Computed values

gas-phase dissociative ionization e⁻ + AlMe(NCO) → Al(NCO)⁺ + CH3 + 2 e⁻ by PBE0-D3(BJ)//ωB97X-D3(BJ) (remark: not checked against measurements) => thermochemical threshold at 0 K 10.65 eV
the gas-phase dissociative ionization e⁻ + Fe(chd)(CO)2 → Fe(CO)2 + chd⁺ + 2 e⁻, chd: 1,3-cyclohexadiene by PBE0-D3(BJ)//ωB97X-D3(BJ) (remark: not checked against measurements; a ground state's spin is unsure) => thermochemical threshold at 0 K 9.60 eV
the gas-phase ion-pair formation e⁻ + MoO2H → MoO2⁺ + H⁻ + e⁻ by r2SCAN-D4//ωB97X-D3(BJ) (remark: not checked against measurements) => thermochemical threshold at 0 K 10.98 eV
gas-phase dissociative electron attachment e⁻ + CuH(dmap) → CuH⁻ + dmap, dmap: 1-dimethylamino-2-propoxo by r2SCAN-D4//ωB97X-D3(BJ) (remark: not checked against measurements) => thermochemical threshold at 0 K 2.20 eV
the gas-phase dissociative ionization e⁻ + SiCl3(NMe2) → SiCl2(NMe2)⁺ + Cl + 2 e⁻ by CCSD(T)//ωB97X-D3(BJ) (remark: not checked against measurements) => thermochemical threshold at 0 K 11.34 eV
the gas-phase ion-pair formation e⁻ + WCl5(NEtMe) → WCl5⁻ + NEtMe⁺ (rearranged) + e⁻ by PBE0-D3(BJ)//ωB97X-D3(BJ) (remark: not checked against measurements) => thermochemical threshold at 0 K 4.07 eV
gas-phase DEA channel ZrCl2(NH2) + e⁻ → ZrCl2⁻ + NH2 by B2GP-PLYP-D3(BJ)//ωB97X-D3(BJ) (remark: not checked against measurements) => thermochemical threshold at 0 K 3.09 eV
RuHCl2⁻ formation by electron attachment to gas-phase RuH2Cl2 with loss of a neutral hydrogen atom by PBE0-D3(BJ)//ωB97X-D3(BJ) (remark: not checked against measurements) => thermochemical threshold at 0 K -0.08 eV
the gas-phase ion-pair formation e⁻ + Ir(EtCp)2 → Ir(EtCp)⁺ + EtCp⁻ + e⁻ by PBE0-D3(BJ)//ωB97X-D3(BJ) (remark: not checked against measurements) => thermochemical threshold at 0 K 9.20 eV
gas-phase dissociative electron attachment e⁻ + TaCl5(NCMe) → TaCl4(NCMe)⁻ + Cl, NCMe: acetonitrile by ωB97M-V//ωB97X-D3(BJ) (remark: not checked against measurements) => thermochemical threshold at 0 K 1.84 eV
the gas-phase dissociative electron attachment e⁻ + BH2(OEt) → BH(OEt)⁻ + H by PBE0-D3(BJ)//ωB97X-D3(BJ) (remark: not checked against measurements) => thermochemical threshold at 0 K 4.27 eV
gas-phase electron-impact dissociative ionization Zr(SiCl3)Cl3 + e⁻ → SiCl3⁺ + ZrCl3 + 2e⁻ by B2GP-PLYP-D3(BJ)//ωB97X-D3(BJ) (remark: not checked against measurements) => thermochemical threshold at 0 K 10.41 eV